r2SCAN with the coupling to phonons run on Ti4NbN5 (I4/m) finished: Sommerfeld coefficient γ in r2SCAN = 15.59 mJ/(mol K²)
r2SCAN with the coupling to phonons run on ZrNb2Ge6 (C222) finished: Sommerfeld coefficient γ in r2SCAN = 5.40 mJ/(mol K²)
r2SCAN with the coupling to phonons run on Tm5Pb2Ge2 (Cmce) finished: Sommerfeld coefficient γ in r2SCAN = 10.17 mJ/(mol K²)
r2SCAN with the coupling to phonons run on Ti4Nb5Re (P4/m) finished: Sommerfeld coefficient γ in r2SCAN = 60.82 mJ/(mol K²)
r2SCAN with the coupling to phonons run on Be4ZnSiC4 (P-4m2) finished: Sommerfeld coefficient γ in r2SCAN = 13.88 mJ/(mol K²)
r2SCAN with the coupling to phonons run on Na3C4S (Immm) finished: Sommerfeld coefficient γ in r2SCAN = 5.40 mJ/(mol K²)
r2SCAN with the coupling to phonons run on SrCu2Be (R-3m) finished: Sommerfeld coefficient γ in r2SCAN = 6.52 mJ/(mol K²)
r2SCAN with the coupling to phonons run on PmPt2B2C (P4/mmm) finished: Sommerfeld coefficient γ in r2SCAN = 8.61 mJ/(mol K²)
r2SCAN with the coupling to phonons run on Zr7TaN8 (Fm-3m) finished: Sommerfeld coefficient γ in r2SCAN = 27.02 mJ/(mol K²)
r2SCAN with the coupling to phonons run on Mo3C2 (Fddd) finished: Sommerfeld coefficient γ in r2SCAN = 12.76 mJ/(mol K²)
r2SCAN with the coupling to phonons run on Sc6O5N (P-3m1) finished: Sommerfeld coefficient γ in r2SCAN = 19.61 mJ/(mol K²)
r2SCAN with the coupling to phonons run on Zr6N5 (R-3m) finished: Sommerfeld coefficient γ in r2SCAN = 14.62 mJ/(mol K²)
r2SCAN with the coupling to phonons run on Zr5N4 (Cmmm) finished: Sommerfeld coefficient γ in r2SCAN = 25.37 mJ/(mol K²)
r2SCAN with the coupling to phonons run on In11S16 (R-3m) finished: Sommerfeld coefficient γ in r2SCAN = 2.73 mJ/(mol K²)
r2SCAN with the coupling to phonons run on Nb3As2Te2 (P-3m1) finished: Sommerfeld coefficient γ in r2SCAN = 15.05 mJ/(mol K²)
r2SCAN with the coupling to phonons run on Zr3Ru2CuIn3 (P-62m) finished: Sommerfeld coefficient γ in r2SCAN = 16.72 mJ/(mol K²)
r2SCAN with the coupling to phonons run on Ti3TaS6 (R-3) finished: Sommerfeld coefficient γ in r2SCAN = 24.98 mJ/(mol K²)
r2SCAN with the coupling to phonons run on ScW2N4 (Pnnm) finished: Sommerfeld coefficient γ in r2SCAN = 9.31 mJ/(mol K²)
r2SCAN with the coupling to phonons run on ZrRhSn (P-62c) finished: Sommerfeld coefficient γ in r2SCAN = 4.33 mJ/(mol K²)
r2SCAN with the coupling to phonons run on ScNi2Ge (Fm-3m) finished: Sommerfeld coefficient γ in r2SCAN = 11.05 mJ/(mol K²)
r2SCAN with the coupling to phonons run on Ni3H2Se (P4/nmm) finished: Sommerfeld coefficient γ in r2SCAN = 14.17 mJ/(mol K²)
r2SCAN with the coupling to phonons run on BiPd4Te7 (R3) finished: Sommerfeld coefficient γ in r2SCAN = 27.71 mJ/(mol K²)
r2SCAN with the coupling to phonons run on LaRu2As2 (I4/mmm) finished: Sommerfeld coefficient γ in r2SCAN = 13.30 mJ/(mol K²)
r2SCAN with the coupling to phonons run on Ho4SnTe3 (I4/mmm) finished: Sommerfeld coefficient γ in r2SCAN = 9.66 mJ/(mol K²)
r2SCAN with the coupling to phonons run on TmRe2 (P63/mmc) finished: Sommerfeld coefficient γ in r2SCAN = 8.02 mJ/(mol K²)
r2SCAN with the coupling to phonons run on Ti2VWC4 (P2/m) finished: Sommerfeld coefficient γ in r2SCAN = 12.58 mJ/(mol K²)
r2SCAN with the coupling to phonons run on HfZrN2 (I41/amd) finished: Sommerfeld coefficient γ in r2SCAN = 5.27 mJ/(mol K²)